DFT results

According to RPBE, Ni at the Σ7 (321)[-111] symmetric tilt grain boundary in bcc Mo (1.08 solute atoms per nm²) (remark: the same calculation in r2SCAN missed its lab check) has a ΔE_seg of the lowest-energy segregation site vs. the most stable bulk Mo site (negative = favourable) of -1.17 eV.